Task: estimate the the Bethe-Salpeter equation (on r2SCAN's bands) result for In7La24SbO48 (space group No. 8).
Answer: BSE binding energy of the lowest singlet exciton 0.390 eV

Task: estimate the the Bethe-Salpeter equation (on r2SCAN's bands) result for scheelite-type strontium molybdate(VI) (gap: G0W0).
Answer: BSE binding energy of the lowest singlet exciton 1.912 eV, energy of the first bright exciton relative to the lowest singlet exciton 387 meV, energy of the first non-dark singlet exciton relative to the lowest singlet 193 meV, total oscillator strength f_tot of the first bright exciton 0.32 per nm³, first bright exciton's oscillator strength in its most strongly absorbed polarisation 1.0 per nm³ and E(S_1) − E(T_1) 278.2 meV

Task: estimate the the Bethe-Salpeter equation (on r2SCAN's bands) result for zinc aluminate spinel (gap: G0W0).
Answer: BSE binding energy of the lowest singlet exciton 0.458 eV, energy of the first bright exciton relative to the lowest singlet exciton 0.000 meV, energy of the first non-dark singlet exciton relative to the lowest singlet 0.000 meV, total oscillator strength f_tot of the first bright exciton 3.45 per nm³ and first bright exciton's oscillator strength in its most strongly absorbed polarisation 3.4 per nm³

Task: estimate the the Bethe-Salpeter equation (on r2SCAN's bands) result for Ga17SbO42As6 (space group No. 1).
Answer: BSE binding energy of the lowest singlet exciton 0.380 eV and E(S_1) − E(T_1) 94.4 meV

Task: estimate the the Bethe-Salpeter equation (on r2SCAN's bands) result for WTiTlO5F (space group No. 46).
Answer: BSE binding energy of the lowest singlet exciton 0.945 eV, energy of the first bright exciton relative to the lowest singlet exciton 90 meV, energy of the first non-dark singlet exciton relative to the lowest singlet 81 meV, total oscillator strength f_tot of the first bright exciton 0.11 per nm³ and first bright exciton's oscillator strength in its most strongly absorbed polarisation 0.3 per nm³

Task: estimate the the Bethe-Salpeter equation (on r2SCAN's bands) result for lithium iodide (LiI) (space group No. 186) (gap: G0W0).
Answer: BSE binding energy of the lowest singlet exciton 0.653 eV, energy of the first bright exciton relative to the lowest singlet exciton 0.000 meV, energy of the first non-dark singlet exciton relative to the lowest singlet 0.000 meV, total oscillator strength f_tot of the first bright exciton 5.55 per nm³, first bright exciton's oscillator strength in its most strongly absorbed polarisation 16.7 per nm³ and E(S_1) − E(T_1) 195.2 meV

Task: estimate the the Bethe-Salpeter equation (on r2SCAN's bands) result for tin niobate (SnNb2O6) (space group No. 15) (gap: HSE06).
Answer: BSE binding energy of the lowest singlet exciton 0.270 eV, energy of the first bright exciton relative to the lowest singlet exciton 91 meV, energy of the first non-dark singlet exciton relative to the lowest singlet 91 meV, total oscillator strength f_tot of the first bright exciton 1.26 per nm³, first bright exciton's oscillator strength in its most strongly absorbed polarisation 3.8 per nm³ and E(S_1) − E(T_1) 12.1 meV

Task: estimate the the Bethe-Salpeter equation (on r2SCAN's bands) result for Sr7Ti12SnO32 (space group Cm).
Answer: BSE binding energy of the lowest singlet exciton 0.660 eV and E(S_1) − E(T_1) 63.3 meV

Q: What does the Bethe-Salpeter equation (on r2SCAN's bands) give for Ba2OTe (space group No. 129) (gap: HSE06)?
A: The BSE binding energy of the lowest singlet exciton is 0.193 eV, the energy of the first bright exciton relative to the lowest singlet exciton is 160 meV, the energy of the first non-dark singlet exciton relative to the lowest singlet is 160 meV and the E(S_1) − E(T_1) is 8.1 meV.

Q: What does the Bethe-Salpeter equation (on r2SCAN's bands) give for scheelite-type sodium rhenate(VII) (gap: HSE06)?
A: The BSE binding energy of the lowest singlet exciton is 2.189 eV, the energy of the first bright exciton relative to the lowest singlet exciton is 446 meV, the energy of the first non-dark singlet exciton relative to the lowest singlet is 195 meV, the total oscillator strength f_tot of the first bright exciton is 0.38 per nm³, the first bright exciton's oscillator strength in its most strongly absorbed polarisation is 1.1 per nm³ and the E(S_1) − E(T_1) is 435.2 meV.

Task: estimate the the Bethe-Salpeter equation (on r2SCAN's bands) result for RbAlI3 (space group P21/c) (gap: HSE06).
Answer: BSE binding energy of the lowest singlet exciton 1.116 eV, energy of the first bright exciton relative to the lowest singlet exciton 0.000 meV, energy of the first non-dark singlet exciton relative to the lowest singlet 0.000 meV, total oscillator strength f_tot of the first bright exciton 0.55 per nm³, first bright exciton's oscillator strength in its most strongly absorbed polarisation 1.7 per nm³ and E(S_1) − E(T_1) 534.9 meV

Task: estimate the the Bethe-Salpeter equation (on r2SCAN's bands) result for strontium lutetium oxide (SrLu2O4) (space group No. 63) (gap: HSE06).
Answer: BSE binding energy of the lowest singlet exciton 0.587 eV, energy of the first non-dark singlet exciton relative to the lowest singlet 125 meV and E(S_1) − E(T_1) 27.4 meV

Q: What does the Bethe-Salpeter equation (on r2SCAN's bands) give for LiBS2 (space group I-42d)?
A: The BSE binding energy of the lowest singlet exciton is 0.141 eV, the energy of the first non-dark singlet exciton relative to the lowest singlet is 141 meV and the E(S_1) − E(T_1) is 15.4 meV.

Task: estimate the the Bethe-Salpeter equation (on r2SCAN's bands) result for La3InO6 (space group Cmc21).
Answer: BSE binding energy of the lowest singlet exciton 0.452 eV, energy of the first bright exciton relative to the lowest singlet exciton 0.000 meV, energy of the first non-dark singlet exciton relative to the lowest singlet 0.000 meV, total oscillator strength f_tot of the first bright exciton 0.31 per nm³, first bright exciton's oscillator strength in its most strongly absorbed polarisation 0.9 per nm³ and E(S_1) − E(T_1) 198.4 meV